Calculated properties

Q: What does r2SCANh give for ordered SiSe₀.₅S₁.₅ (space group P222₁, orthorhombic)?
A: The calculated Eg^dir is 3.81 eV, the ρ is 2.75 g/cc and the energy relative to competing phases is 26 meV/atom.

Task: estimate the HSEsol result for Cl₆Fr₂Hf (space group Fm3̄m, cubic).
Answer: calculated Eg^dir 5.59 eV, ρ 4.69 g/cc and energy relative to competing phases -67 meV/atom

Task: estimate the HSE06 result for Cl₃Na (space group Cmcm, orthorhombic).
Answer: calculated Eg^dir 4.17 eV

Q: What does HSE06 give for NaO₄Rb₂V (space group I4̄, tetragonal)?
A: The calculated Eg^dir is 5.63 eV.